Calculated properties

K₂PdBr₄ in P4/mmm, tetragonal (+3% uniaxial strain parallel to [001]) was studied in PBEsol, where its conduction-band effective mass equals 0.72 m₀.